{"compound": "InGaPSb", "space_group": "#160", "method": "r²SCAN+SOC", "density of states within about 0.2 eV of the Fermi level [states/eV per atom]": 0.105}
{"compound": "CoGa2", "space_group": "#123", "system": "(001) slab, 22.8 Å film", "method": "PBE", "density of states within about 0.2 eV of the Fermi level [states/eV per atom]": 0.541}
{"compound": "TiTa2N3", "space_group": "#139", "system": "(001) slab, 19.5 Å film", "method": "PBEsol", "density of states within about 0.2 eV of the Fermi level [states/eV per atom]": 0.430}
{"compound": "C49 TiSi2", "space_group": "Cmcm", "method": "LDA", "density of states within about 0.2 eV of the Fermi level [states/eV per atom]": 0.261}
{"compound": "PdSe2", "space_group": "Pa-3", "system": "(110) surface, 9.0 Å film", "method": "PBE", "density of states within about 0.2 eV of the Fermi level [states/eV per atom]": 0.557}
{"compound": "SiSn", "space_group": "Cm", "method": "r2SCAN", "remark": "doubtful", "density of states within about 0.2 eV of the Fermi level [states/eV per atom]": 0.029}
{"compound": "MnVO4", "space_group": "#65", "method": "LDA", "density of states within about 0.2 eV of the Fermi level [states/eV per atom]": 0.509, "spin polarisation near the Fermi level [%]": -33.71, "largest spin moment on one atom [μB]": 2.444}
{"compound": "HfTiNbN3", "space_group": "#107", "system": "(110) slab, 4.4 Å film", "method": "PBE", "density of states within about 0.2 eV of the Fermi level [states/eV per atom]": 0.514}
{"compound": "TaWN2", "space_group": "#187", "method": "PBEsol", "density of states within about 0.2 eV of the Fermi level [states/eV per atom]": 0.409, "mean Fermi velocity [10⁵ m/s]": 5.563}
{"compound": "Ag2CuAl2", "space_group": "Immm", "system": "(001) surface, 20.4 Å film", "method": "revPBE+D3(BJ)", "remark": "doubtful", "density of states within about 0.2 eV of the Fermi level [states/eV per atom]": 0.418}
{"compound": "CoFe", "system": "thin (100)-oriented layer, about 8 Å thick, with Mn for the outermost Fe", "method": "LDA", "density of states within about 0.2 eV of the Fermi level [states/eV per atom]": 0.975, "largest spin moment on one atom [μB]": 4.023}
{"compound": "TaTiSi2", "space_group": "#65", "method": "WC", "density of states within about 0.2 eV of the Fermi level [states/eV per atom]": 0.544}
{"compound": "MoIrCuAl6", "space_group": "#107", "system": "(100) slab, 6.0 Å film", "method": "r2SCAN", "density of states within about 0.2 eV of the Fermi level [states/eV per atom]": 0.537}
{"compound": "Ta5As4", "space_group": "#87", "system": "(110) slab, 20.8 Å film", "method": "PBE", "density of states within about 0.2 eV of the Fermi level [states/eV per atom]": 0.407}
{"compound": "HgSnSe3", "space_group": "#156", "system": "2D slab, 3 layers", "method": "PBEsol+D3", "density of states within about 0.2 eV of the Fermi level [states/eV per atom]": 0.463}
{"compound": "RuIr", "space_group": "#12", "system": "(100) slab, 13.2 Å film", "method": "PBEsol", "density of states within about 0.2 eV of the Fermi level [states/eV per atom]": 1.057}
{"compound": "IrCuAl2", "system": "thin (110)-oriented layer, about 8 Å thick, with Ta for the outermost Al", "method": "PBE", "density of states within about 0.2 eV of the Fermi level [states/eV per atom]": 0.629}
{"compound": "L12 Fe3Pd", "space_group": "Pm-3m", "method": "PBE", "density of states within about 0.2 eV of the Fermi level [states/eV per atom]": 1.143, "mean Fermi velocity [10⁵ m/s]": 3.028, "spin polarisation near the Fermi level [%]": -72.80, "largest spin moment on one atom [μB]": 2.734}
{"compound": "TaVC", "space_group": "#156", "system": "(11-20) slab, 4.5 Å film", "method": "PBE", "density of states within about 0.2 eV of the Fermi level [states/eV per atom]": 0.927}
{"compound": "HfTa2C3", "space_group": "#139", "method": "PBEsol", "density of states within about 0.2 eV of the Fermi level [states/eV per atom]": 0.287}
{"compound": "Ni2SeTe", "space_group": "P4mm", "system": "sheet, 2 layers", "method": "LDA", "density of states within about 0.2 eV of the Fermi level [states/eV per atom]": 0.991}
{"compound": "CuPt-ordered Ga2AsSb", "space_group": "R3m", "method": "PBE", "remark": "doubtful", "density of states within about 0.2 eV of the Fermi level [states/eV per atom]": 0.021}
{"compound": "4H-Ag", "method": "PBEsol", "density of states within about 0.2 eV of the Fermi level [states/eV per atom]": 0.270, "mean Fermi velocity [10⁵ m/s]": 13.61}
{"compound": "ordered Sn0.5Ge0.5", "space_group": "#166", "system": "(0001) slab, 21.2 Å film, hydrogen-capped", "method": "rVV10", "remark": "doubtful", "density of states within about 0.2 eV of the Fermi level [states/eV per atom]": 0.031}